First-principles data

1. Bi1.75V0.25Te3 (R-3m), random alloy: r²SCAN+rVV10 formation energy -0.28 eV atom⁻¹
2. Rh₁.₅Ga₀.₅O₃ (R3̄c, no. 167), randomly mixed alloy: r2SCAN meta-GGA formation energy -1.17 eV atom⁻¹
3. V₂Ba₃O₇ (I4/mmm, no. 139): r²SCAN+U formation energy -2.91 eV atom⁻¹
4. AgAlS₀.₅Te₁.₅ (I4̄2d, no. 122), randomly mixed alloy: r²SCAN+rVV10 formation energy -0.50 eV atom⁻¹